Computed values

formula; space group; functional; result
Pd₅Ni₄; C2/m, #12; PBEsol; average distance from the Pd site to its 12 nearest neighbors 2.633 Å
Sc₃IrRhPb; I4/mmm, #139; PET-MAD-S 1.6 (machine-learned potential); minimum optical phonon frequency ω_min at the Γ point (imaginary modes negative) 48.25 cm^-1